Computed values

Q: What does r2SCAN+rVV10 give for the potassium praseodymium sulfide KPrS₂ [R-3m, #166]?
A: The electrons per atom (filled shells, K 3p) is 6.0, the band centre from the valence band top (filled shells, K 3p) is -12.53 eV, the electrons per atom (filled shells, Pr 5d) is 1.8, the electrons per atom (filled shells, S 3p) is 4.9 and the band centre from the valence band top (filled shells, S 3p) is -1.19 eV.